[PBEsol, with HSE06's band energies] Ag2AlBSe4 in I-4: weighted electron mobility μ(m*_DOS/me)^(3/2) = 43 cm²/Vs, electron mobility μn parallel to c (tetragonal, trigonal or hexagonal symmetry) = 740 cm²/Vs